According to LAK on r2SCAN geometries, the metal with the most spin at an O vacancy holding one H (charge 0; with one electron trapped on metals) in a-InGaZnO4 at a low density of 4.75 g/cm³ (remark: not checked against measurements; a learned potential made the glass; the isotropic part lacks core polarization; such forms are almost never the stable ones; some sites may ionize in a larger cell; some sites have a separate and much higher structure than the next lower charge's) has a ¹¹⁵In isotropic hyperfine interaction, mean over 18 In sites of 5948 MHz, a minimum isotropic ¹¹⁵In hyperfine coupling constant among 18 sites where that atom is In of 2547 MHz, an isotropic ¹¹⁵In HFCC (maximum over 18 sites with In as that atom) of 7918 MHz, a scatter (1σ) of the isotropic ¹¹⁵In hyperfine coupling over 18 sites where that is In of 1603 MHz, a ⟨A_iso⟩ for ¹¹⁵In over the 10 sites bonded to 3 O of 6789 MHz and a ⟨A_iso⟩ for ¹¹⁵In over the 4 sites bonded to 4 O of 5648 MHz.